Compound	Space group	Theory	Remark	Formation enthalpy [eV atom⁻¹]
Na3W5	R32, rhombohedral	DFT-r2SCAN	doubtful: it includes the strain energy of another functional's geometry	1.45
ordered Ga0.5Al0.5As0.5Sb0.5	R3m, rhombohedral	DFT-PBE	doubtful: it includes the strain energy of another functional's geometry	-0.26